Computed values

tetragonal Au2 Ga2 U1 (I4/mmm, tetragonal)
functional: GGA-PBE
magnetization M: 0.00 Bohr magnetons per atom

trigonal Pt1 Te2 (P3̄m1, trigonal)
functional: r²SCAN+rVV10
magnetization M: 0.00 Bohr magnetons per atom

tetragonal F6 Mo1 Zr1 (I4/mmm, tetragonal)
functional: r2SCAN meta-GGA
largest local moment: 2.24 μB
magnetic polarization J: 0.00 T

monoclinic Cs2 Ga1 H4 I1 (P2₁/m, monoclinic)
functional: r2SCAN meta-GGA
magnetization M: 0.00 Bohr magnetons per atom

hexagonal Ag1 Co2 Li1 O4 (P6₃/mmc, hexagonal)
functional: r²SCAN+U
remark: without LO-TO splitting
highest optical phonon frequency at Γ: 710 cm^-1

monoclinic F5 Mn1 V1 (C2/c, monoclinic)
functional: r2SCAN meta-GGA
calculated direct band gap: 1.19 eV

hexagonal Ba2 Ni1 O6 Tc1 (P6₃mc, hexagonal)
functional: HSE06 hybrid DFT
Eg^HSE06: 1.36 eV

orthorhombic Fe2 In1 Sn3 (Fmm2, orthorhombic)
functional: GGA-PBE
largest local moment: 2.00 μB
magnetic polarization J: 0.00 T
modulus of the electron spin polarization P(EF): 0.0 %
energy of the lowest non-ferromagnetic order relative to the ferromagnetic state: -29 meV per magnetic atom

cubic F6 K1 Na1 Si1 (F4̄3m, cubic)
functional: GGA-PBE
mass density: 2.55 g cm⁻³
formation energy ΔEcp relative to the most competing phases: 18 meV atom⁻¹
cohesive energy (E_coh): 4.59 eV atom⁻¹

monoclinic Ba1 Fe1 Mn1 O1 Se2 (P2₁/m, monoclinic)
functional: r2SCAN meta-GGA
formation energy from the elements: -1.60 eV atom⁻¹

skutterudite Co2Ge3Te3 (R-3)
functional: r2SCAN meta-GGA
magnetization M: 0.00 Bohr magnetons per atom

orthorhombic C1 N2 Zn1 (Fdd2, orthorhombic)
functional: r²SCAN+rVV10
bulk modulus K: 73 GPa

hexagonal Cl3 Rb1 Sc1 (P6₃/mmc, hexagonal)
functional: r²SCAN+D3
formation energy from the elements: -2.31 eV atom⁻¹

Cs4NiAu3O (Cm)
functional: GGA-PBE
mass density: 5.74 g cm⁻³
formation energy ΔEcp relative to the most competing phases: 129 meV atom⁻¹
cohesive energy (E_coh): 2.61 eV atom⁻¹
total DOS at the Fermi energy: 0.33 per eV per atom

monoclinic Ac1 Nb2 O8 Y1 (C2, monoclinic)
functional: r2SCAN meta-GGA
volume: 13.7 Å³/atom

tetragonal B4 Nb1 W3 (P4/mmm, tetragonal)
functional: r2SCAN meta-GGA
bulk modulus K: 298 GPa